DFT results

With r2SCAN+rVV10, we obtain for B8O3S6 [C2, monoclinic] a formation energy per atom of -1.1 eV per atom.
Calculations on NaCaSb [Pnma] with DFT-r2SCAN yield a relative total energy ΔE of the ZrBeSi-type polymorph of -18 meV/atom.
Calculations on MnRe4 [R-3m, rhombohedral] with DFT-r2SCAN yield a shear modulus of 138 GPa and an E-modulus of 353 GPa.
Calculations on La2Ge3N4 [P-421m, tetragonal] with DFT-r2SCAN yield a net magnetization of 0.0 μB per atom.
Calculations on MgSiO3 [P63/mmc] (element: Si) with GIPAW in r2SCAN-L, on the structure from r2SCAN yield an average ²⁹Si chemical shift of -108 ppm and a largest ²⁹Si shielding span of 141 ppm.
With DFT-HSE06, we obtain for Gd2CaO4 [Fd-3m, cubic] a theoretical minimum direct band gap of 5.49 eV.
Experiment gives ZnCu (Pm-3m) a formation enthalpy of -23 kJ/mol. Calculations on β-brass (ZnCu) with DFT-r2SCAN yield a formation energy per atom of -0.1 eV per atom.
Calculations on Ag22Cd14Zn8S9 [P-4m2] with DFT-r2SCAN yield a formation energy per atom of -0.3 eV per atom.